Computed values

ZrSiO4 (I41/amd), Ru on Zr's site | r2SCAN meta-GGA (remark: the spin is unsure) | local moment on the Ru atom (charge -1, in its PAW sphere) 3.99 μB